Calculated properties

DFT-HSE06 predicts that CdHg3S4 in P-43m, No. 215 (-1.5% biaxial strain in the (110) plane) has a calculated band gap of 0.8 eV.